Calculations on SnBi$_2$S$_6$ (space group No. 146) (-1% (0001) biaxial strain) with PBE+D3(BJ) yield a density of states within about 0.2 eV of the Fermi level of 0.472 states/eV per atom, an energy relative to the unstrained cell of 1.017 meV/atom and a mean in-plane stress, positive in tension of -0.680 GPa.